At the PBEsol level, Ba4Ge2SeS7 (space group P1, #1) shows a Hill shear modulus of 16.05 GPa, a Hill-averaged Young's modulus of 41.14 GPa, a Poisson's ratio (Voigt–Reuss–Hill average) of 0.282, a longitudinal wave velocity of the polycrystalline aggregate of 3.475 km s⁻¹ and a speed of sound (shear waves, polycrystal) of 1.915 km s⁻¹.
According to PBEsol, CaO2 (space group Immm, #71) has a Hill shear modulus of 43.33 GPa, a Hill-averaged Young's modulus of 113.9 GPa, a Poisson's ratio (Voigt–Reuss–Hill average) of 0.314, a longitudinal wave velocity of the polycrystalline aggregate of 7.097 km s⁻¹ and a speed of sound (shear waves, polycrystal) of 3.694 km s⁻¹.